Simulation summary

DFT-PBEsol run on Pd6Ga6Al2Cd (No. 148) finished: formation energy referenced to the P-3m1 phases of Pd2Ga2Al and Pd2Ga2Cd = -0.597 meV per atom